Computed values

Task: estimate the PBE0-D3(BJ)//ωB97X-D3(BJ) result for neutral loss of GeH3 on electron ionization of gaseous Si(GeH3)F3 (products: SiF3⁺ + GeH3 + 2 e⁻) (remark: not checked against measurements).
Answer: thermodynamic threshold (T = 0 K) 12.55 eV

Task: estimate the CCSD(T)//ωB97X-D3(BJ) result for the gas-phase ion-pair formation e⁻ + AlMe2I → AlMeI⁺ + CH3⁻ + e⁻ (remark: not checked against measurements).
Answer: thermodynamic threshold (T = 0 K) 10.13 eV

Q: What does CCSD(T)//ωB97X-D3(BJ) give for the gas-phase dissociative ionization e⁻ + SnCl2(NCMe) → SnCl(NCMe) + Cl⁺ + 2 e⁻ (NCMe: acetonitrile) (remark: not checked against measurements)?
A: The thermodynamic threshold (T = 0 K) is 16.95 eV.

Task: estimate the PBE0-D3(BJ)//ωB97X-D3(BJ) result for the gas-phase dissociative electron attachment e⁻ + Mo(CO)4(CNMe) → Mo(CO)4 + CNMe⁻ (as loosely held pieces) (CNMe: methyl isocyanide) (remark: not checked against measurements).
Answer: thermodynamic threshold (T = 0 K) 2.20 eV